Compound  Space group  System  Functional  Result
GeAsSe  Pnna, orthorhombic  under biaxial strain of +3% in the (001) plane, other dimensions fixed  HSE06+D3(BJ)  calculated smallest valence-to-conduction band gap at the same k-point 2.221 eV
W5Ru3  Cmmm  -  SCAN  density of states within about 0.2 eV of the Fermi energy 0.504 states/eV per atom
Rh2Sn3Ge  Fmm2  on the lattice of Rh2InSn3  WC  density of states within about 0.2 eV of the Fermi energy 0.440 states/eV per atom
SiGeO4  P1  +1% biaxial strain in the (100) plane  MACE-MPA-0 (machine-learned potential)  strain energy per atom 0.696 meV per atom; mean in-plane normal stress in the tension-positive convention 0.769 GPa